[PBEsol] TaRu3Co2Al4 in Amm2, neutral Co vacancy (next to 8 Al, 4 Co and 2 Ru), 40-atom cell, from the pure elements: formation energy = 1.36 eV
[PBEsol] NiPtBa₂ in R3m, rhombohedral, neutral hydrogen interstitial defect (Hᵢ), 28-atom cell, from the pure elements: formation energy = -0.41 eV
[SOGGA] Si₂CGe in Cm, monoclinic, neutral silicon vacancy defect (Vac_Si) (site 3 of 8), 48-atom cell, from the pure elements (remark: doubtful: it includes the strain energy of another functional's geometry): formation energy = -1.50 eV
[mBEEF] ordered PtNiGe₁.₂₅Si₀.₇₅ in Cm, monoclinic, neutral germanium vacancy defect (Vac_Ge) (site 3 of 4), 32-atom cell, from the pure elements (remark: doubtful: it includes the strain energy of another functional's geometry): formation energy = 1.60 eV
[HSE06+D3(BJ)] Bi₃SbSe₃Te₃ in Cm, monoclinic, neutral antisite antimony on the bismuth sublattice (Sb_Bi) (site 1 of 3), 30-atom cell, from the pure elements (remark: doubtful: it includes the strain energy of another functional's geometry): formation energy = 0.40 eV
[PBEsol] ordered Mg₀.₅Hg₀.₅Se in P2₁/m, monoclinic, neutral hydrogen interstitial defect (Hᵢ), 32-atom cell, from the pure elements: formation energy = 1.26 eV
[PBEsol] FeIr2Rh in Pmm2, neutral Ir vacancy (next to 4 Fe, 6 Ir and 2 Rh), 32-atom cell, from the pure elements (remark: not the ground state): formation energy = 2.32 eV
[r2SCAN] Ga₆ZnHf in P4/mmm, tetragonal, neutral antisite zinc on the hafnium sublattice (Zn_Hf), 32-atom cell, from the pure elements: formation energy = 2.29 eV
[SevenNet-0 (machine-learned potential)] FeAcNaH₆ in P3m1, trigonal, neutral hydrogen self-interstitial (Hᵢ), 27-atom cell, from the pure elements: formation energy = 0.04 eV
[r2SCAN] YSr₂AsO₆ in R3̄, rhombohedral, neutral oxygen vacancy defect (Vac_O), 30-atom cell, from the pure elements: formation energy = 4.70 eV
[vdW-DF2] PtCo₄Fe₃ in I4/mmm, tetragonal, neutral antisite cobalt on the iron sublattice (Co_Fe) (14-fold site), 32-atom cell, from the pure elements (remark: doubtful: it includes the strain energy of another functional's geometry): formation energy = 0.21 eV
[r2SCAN] WCoYNaO₆ in P2₁, monoclinic, neutral yttrium vacancy defect (Vac_Y), 40-atom cell, from the pure elements: formation energy = 10.20 eV